PET-OMAD-S (machine-learned potential) predicts that K4AuBr2Cl (P2/m) has an enthalpy of formation of -1.4 eV per atom.
r2SCAN-L predicts that cubic Cs2RbAsF6 (Fm-3m) (remark: doubtful: it includes the strain energy of another functional's geometry) has an enthalpy of formation of -2.6 eV per atom.
PBEsol gives monoclinic LaNdAl2O2Se4 (Cm) an enthalpy of formation of -2.1 eV per atom.
BEEF-vdW predicts that rhombohedral Fe4Co3 (R-3m) (remark: doubtful: it includes the strain energy of another functional's geometry) has an enthalpy of formation of -0.1 eV per atom.